Simulation summary

Formula; Symmetry; Case; Functional; Result
monoclinic SnCrRbSe4; Pm, No. 6; neutral missing selenium atom (VSe) (site 3 of 4), supercell size: 28 atoms; TASK; "total spin moment m_s of the cell 12 μB; largest atomic spin magnetic moment 3.572 μB"
orthorhombic Ag2MgTeSe4; Imma, No. 74; (110) facet, slab thickness = 13.9 Å; PBEsol; surface energy per unit area 0.3 J/m2
KClF6; R-3; -; PET-MAD-S 1.6+D3(BJ) (machine-learned potential); enthalpy of formation -1.3 eV atom⁻¹
tetragonal Ga2CuLaMg; I-4m2, No. 119; (100) facet, slab thickness = 8.5 Å; SG4; calculated band gap 0.0 eV